First-principles data

[vdW-DF2] Sr2IrN2 (strontium iridium nitride) (space group I4/mmm), neutral strontium monovacancy (V_{Sr}), vs. pure elements, 25 atoms/cell (remark: doubtful: it includes the strain energy of another functional's geometry): formation energy = 2.81 eV
[DFT (r2SCAN)] W5As4 (tungsten arsenide), (110)-oriented slab, ≈14-Å-thick layer: work function = 4.14 eV
[optB88-vdW] 6R-tantalum diselenide (space group R3m), hafnium atom occupying a tantalum lattice site (Hf_{Ta}) (site 2 of 2), with 12.5% hafnium (remark: doubtful: the cells may differ in a second way, such as a distortion that only some of them made, so their differences needn't come from the stated change): density of states within about 0.4 eV of the Fermi level = 0.516 states/eV per atom
[hybrid DFT (HSE06)] BeP2 (space group C2/c), (001) surface, 7.5 Å film: electron affinity = 3.50 eV
[hybrid DFT (HSE06)] La2Cu3Ga4Ge (lanthanum copper gallium germanide) (space group P-4m2), neutral copper monovacancy (V_{Cu}) (4-fold site), vs. pure elements, 40 atoms/cell (remark: doubtful: it includes the strain energy of another functional's geometry): formation energy = 0.74 eV
[DFT (r2SCAN)] MgAg6Al (space group P4/mmm), Cd substituting for Al, 1 in 4: lattice constant a = 5.792 Å, lattice constant c = 4.104 Å, mean distance from the doped site to its 12 nearest neighbours = 2.932 Å, change in volume per atom = 0.985 %
[mBEEF] FrKI2 (space group R-3m), (11-20) surface, 13.0 Å film: electron affinity = 1.66 eV
[vdW-DF2] rutile molybdenum dioxide (space group P42/mnm) (remark: doubtful: it includes the strain energy of another functional's geometry): formation energy = -2.14 eV/atom [experiment: formation enthalpy = -130 kcal/mol (tetragonal, TiO2 type, 298 K)]
[DFT (PBEsol)] Zr2WVC4 (zirconium tungsten vanadium carbide), (11-20)-oriented slab, ~8 Å thick, outermost Zr replaced by Nb (remark: doubtful: the cells may differ in a second way, such as a distortion that only some of them made, so their differences needn't come from the stated change): distance from a replaced site to the nearest atom of the rest of the film = 2.001 Å
[DFT (PBEsol)] Zr-Ti-Sn compound ZrTiSn (space group P4/nmm), tantalum atom occupying a zirconium lattice site (Ta_{Zr}), 1 of 8 replaced: density of states within about 0.4 eV of the Fermi level = 0.894 states/eV per atom
[r2SCAN+D3(BJ)+SOC] In2Ga4Te5Se (space group Cm), ultrathin sheet, thickness of 2 layers: electron effective mass = 0.27 m_e
[DFT-LDA] ZrNbGa (space group I4/mmm) (remark: doubtful: it includes the strain energy of another functional's geometry): formation energy = -0.47 eV/atom
[DFT (r2SCAN)] Ba2Sc2O5 (barium scandium oxide) (space group Cm), nitrogen atom occupying an oxygen lattice site (N_{O}) (4-fold site), 1 of 20 replaced (remark: doubtful): calculated widest gap near the Fermi level = 1.973 eV
[DFT (r2SCAN)] Mg-Ru-Ga compound MgRuGa (space group I4mm), (110)-oriented surface, thickness t = 13.5 Å: calculated band gap = 0.00 eV
[hybrid DFT (HSE06)] LiFePb2O6 (lithium iron lead oxide) (space group C2/c) (remark: not the ground state): calculated band gap = 1.63 eV
[DFT (PBEsol)] Fe-Co-Pt compound Fe5CoPt4 (space group Pmmm), (110)-oriented surface, thickness t = 8.6 Å: magnetic moment = 1.76 μB/atom